First-principles data

Q: What does HISS give for the (100) surface of V5Ru2Fe (I4/mmm) (10.3 Å film)?
A: The calculated energy gap is 0.00 eV.